DFT results

Be₂Sn₂SbP₃ [C2] by r2SCAN+rVV10 → density 4.53 g/cc, energy relative to competing phases 49 meV atom⁻¹, cohesive energy per atom 3.70 eV atom⁻¹
scheelite-type BaWO4 [I41/a] by DFT (r2SCAN) → density 6.33 g/cc, energy relative to competing phases -91 meV atom⁻¹, cohesive energy per atom 6.44 eV atom⁻¹ [measured: density = 6.4 g/cm³ (tetragonal)]
WZ gallium arsenide by hybrid DFT (HSE06) → theoretical minimum direct band gap 1.35 eV [measured: GaAs (sphalerite, F-43m): band gap = 1.42 eV (298 K)]
Ca3MnO4 [R-3m] by DFT (r2SCAN) → highest magnetic moment on any atom 4.26 Bohr magnetons, spontaneous magnetization 0.00 T, energy gain of the FM state over the most stable alternative spin configuration -12 meV per magnetic atom
SnVO₄(021) surface [Cmmm] by DFT (r2SCAN) → E_surf 0.75 J m-2
RbInTe₂ [I4/mcm] by hybrid DFT (HSE06) → theoretical band-gap energy 1.84 eV
magnesium chromate (MgCrO₄) [Cmcm] by r2SCAN, from the elastic constants → longitudinal sound velocity vl (polycrystalline average) 6.50 km s⁻¹, polycrystalline transverse sound velocity 3.86 km s⁻¹, ΘD (elastic) 551 K
BiIrO₄(111) surface [C2/c] by DFT (r2SCAN) → work function φ 5.96 eV
Mn2Mo3O8 [P63mc] by DFT (r2SCAN) → density 5.90 g/cc, energy relative to competing phases -54 meV atom⁻¹, cohesive energy per atom 5.65 eV atom⁻¹ [measured: density = 5.85 g/cm³ (X-ray lattice constants)]
LiY4Mg3 [R-3m] by DFT (r2SCAN) → atomic volume 27.5 Å3/atom
Tb2Sn2O7 [Fd-3m] by an optimally tuned hybrid (remark: 4f levels left out) → theoretical band-gap energy 5.29 eV
TaW₇ [P4/mmm] by DFT (r2SCAN) → density 18.84 g/cc, energy relative to competing phases 2 meV atom⁻¹, DOS at EF 0.31 per eV per atom